4H-SiC (P63mc), Sc on Si's site next to a vacancy of Si by r2SCAN meta-GGA (remark: Sc_Si–v_Si(-3) can rearrange into a lower defect; Sc_Si–v_Si(-4) may not be converged; Sc_Si–v_Si can rearrange into a lower defect) → (3-/4-) CTL above the VBM 2.63 eV
BaAgScSe3 (barium silver scandium selenide) (No. 11), zirconium substituting for scandium, defect formation energy minimized over growth conditions by r2SCAN+rVV10 with HSE06 band edges → E_form (EF at midgap) 0.43 eV